First-principles data

Task: estimate the HSEsol result for a β-PbO2(110) slab (film thickness 7.1 Å).
Answer: EA 7.5 eV

Task: estimate the DFT (PBEsol) result for the (010) surface of Ca2ScBiO6 (space group P21/c) (8.6 Å film).
Answer: EA 5.0 eV

Task: estimate the HISS+SOC result for a Zn2SnRb2Te4(010) slab (space group C2/m, #12) (film thickness 4.4 Å).
Answer: EA 2.7 eV

Q: What does r2SCAN+D3(BJ) give for a two-dimensional (2D) nanosheet of GaIn7Se5S3 (space group Pm, #6) (2-layer slab) (remark: doubtful)?
A: The EA is 4.3 eV.